r2SCAN run on MgAu3Zn4 (Immm) finished: DOS at EF with SOC = 0.23 per eV per atom
r2SCAN run on Ti4RhBi2 (I4/mcm) finished: DOS at EF with SOC = 0.41 per eV per atom